Compound	Case	Method	Remark	Result
(100) silicon with a 2×1 dimer reconstruction and every dimer atom singly F-terminated	etch step (*Si)2SiF2 + H2O(g) → (*Si)SiF2(OH) + *SiH (H2O breaking the Si-Si back bond; once the site has reacted with 1 F2), 1.18 nm² cell	r2SCAN+rVV10	its k-points omit Γ, so the gap may be too wide	vacuum-aligned HOMO level of the starting slab -6.76 eV; energy of the lowest unoccupied state of the initial slab, referenced to vacuum -5.31 eV
hydroxylated α-cristobalite SiO2(101) (4.9 OH/nm², single silanols)	etch step (*NH)(*O)2SiF + H2O(g) → (*NH)(*O)SiF(OH) + *OH (H2O breaking the Si-O back bond; NH in place of one of the site's O neighbours), 1.63 nm² cell	r2SCAN+rVV10	-	vacuum-aligned HOMO level of the starting slab -7.45 eV; energy of the lowest unoccupied state of the initial slab, referenced to vacuum -1.46 eV; out-of-plane dipole change per cell at the transition state (relative to the surface before reaction, positive outwards) 0.09 e Å